First-principles data

WC gives cubic barium fluoride [Fm-3m] (uniaxial strain ε = -2.4% along [001]) an energy difference ΔE with respect to the unstrained lattice of 2.354 meV/atom and a uniaxial stress (tension positive) of -1.580 GPa.